Calculated properties

r²SCAN run on NiSi (nickel monosilicide) (Pnma), Ni vacancy defect (remark: not checked against measurements; a lower path may exist) finished: migration volume (along c) = 3.4 Å³, Vineyard attempt frequency (along c) = 230 THz, magnitude of the saddle's imaginary frequency (along c) = 4.7 THz
r²SCAN run on ZrSi2 (zirconium disilicide) (Cmcm), Zr vacancy defect (remark: not checked against measurements; a lower path may exist) finished: migration volume (along a) = 10.5 Å³, Vineyard attempt frequency (along a) = 140 THz, magnitude of the saddle's imaginary frequency (along a) = 3.3 THz